DFT results

Crystal	System	Theory	Remark	Result
free-standing (100) slab of polar orthorhombic (Pca21) Hf0.5Zr0.5O2 with 4 cation layers	c is the polar axis, cation planes alternate between Hf and Zr, equilibrium in-plane lattice, areas of the original cut, nothing adsorbed, face names follow the as-cut polarization	r2SCAN+rVV10	not checked against measurements; the film left that phase as it relaxed, and what it became depends on the search	mean cation–anion bond length in cation layer 1 (numbered from the positively polarized face) 2.066 Å; mean cation–anion bond length in cation layer 2 (numbered from the positively polarized face) 2.117 Å; mean cation–anion bond length in cation layer 3 (numbered from the positively polarized face) 2.117 Å; mean cation–anion bond length in cation layer 4 (numbered from the positively polarized face) 2.066 Å
a free-standing (001) film of 6 cation layers cut from polar orthorhombic (Pca21) HfO2	polar axis c, with 1 H2O taken up on each face and 1 × (H⁺ taken off on the positive face and H⁺ added on the negative face) per 26 Å² cell	r2SCAN+rVV10	not checked against measurements	mean cation–anion bond length in cation layer 1 (numbered from the positively polarized face) 2.077 Å; mean cation–anion bond length in cation layer 2 (numbered from the positively polarized face) 2.133 Å; mean cation–anion bond length in cation layer 3 (numbered from the positively polarized face) 2.131 Å; mean cation–anion bond length in cation layer 4 (numbered from the positively polarized face) 2.131 Å; mean cation–anion bond length in cation layer 5 (numbered from the positively polarized face) 2.132 Å; mean cation–anion bond length in cation layer 6 (numbered from the positively polarized face) 2.111 Å
a free-standing (011) film of 8 cation layers cut from polar orthorhombic (Pca21) ZrO2	polar axis c, with 3 H2O taken up on each face per 38 Å² cell	r2SCAN+rVV10	not checked against measurements	mean cation–anion bond length in cation layer 1 (numbered from the positively polarized face) 2.134 Å; mean cation–anion bond length in cation layer 2 (numbered from the positively polarized face) 2.145 Å; mean cation–anion bond length in cation layer 3 (numbered from the positively polarized face) 2.138 Å; mean cation–anion bond length in cation layer 4 (numbered from the positively polarized face) 2.133 Å; mean cation–anion bond length in cation layer 5 (numbered from the positively polarized face) 2.131 Å; mean cation–anion bond length in cation layer 6 (numbered from the positively polarized face) 2.139 Å